First-principles data

We ran DFT (LDA) on perovskite BaTiO3:La,Sc (2 La_Ba + 2 Sc_Ti per 8 f.u.) (1 SQS, σ = 0, Cm, apc ≤ bpc ≤ cpc, monodomain, 0 K, clamped lattice) (remark: the same calculation in r2SCAN+rVV10 missed its lab check; seems to include a switch that may be irreversible; the cell is polar, so this may be a frozen ferroelectric's response) and found that its ΔD/(ε0 ΔE) along a between E = ±1 MV/cm is 230, its P_ind at 1 MV/cm along the less polarizable of +a and −a is 7.45 μC cm⁻², its stored energy density at 1 MV/cm along a (stiffer field polarity) is 3.35 J/cm³, its electric-field-induced polarisation at 1 MV/cm along the softer of the ±a directions is 33.12 μC cm⁻² and its energy-storage density W at E = 1 MV/cm (E ∥ a, softer sense) is 4.93 J/cm³. When (La, Sc) co-doped Ruddlesden-Popper Sr4Ti3O10 (1 La on Sr sites and 1 Sc on Ti sites per 2 formula units) (lowest-energy arrangement found, stress-free, space group P1, axes of the ideal Ruddlesden-Popper cell with a ≤ b, single domain at 0 K, clamped strain) is calculated with r2SCAN+rVV10 with PBEsol's Born charges and ε∞ (remark: this method missed its lab check; the Ruddlesden-Popper cell can't hold tilts that may lower it; the cell is polar, so this may be a frozen ferroelectric's response), the ΔD/(ε0 ΔE) along a between E = ±1 MV/cm is 109, the P_ind at 1 MV/cm along the less polarizable of +a and −a is 9.26 μC cm⁻², the stored energy density at 1 MV/cm along a (stiffer field polarity) is 4.14 J/cm³, the electric-field-induced polarisation at 1 MV/cm along the softer of the ±a directions is 9.81 μC cm⁻² and the energy-storage density W at E = 1 MV/cm (E ∥ a, softer sense) is 4.48 J/cm³. When the Ruddlesden-Popper phase Ba5Hf4O13 (zero-stress equilibrium, I4/mmm structure, high-symmetry RP parent axes a ≤ b, single domain, 0 K, fixed strain) is calculated with r2SCAN+rVV10 with PBEsol's Born charges and ε∞ (remark: not checked against measurements), the b-axis large-signal dielectric constant κ for a ±1 MV/cm field swing is 32.5, the field-induced polarization along b at 1 MV/cm is 2.79 μC cm⁻² and the b-axis energy storage density (ESD) at 1 MV/cm is 1.38 J/cm³.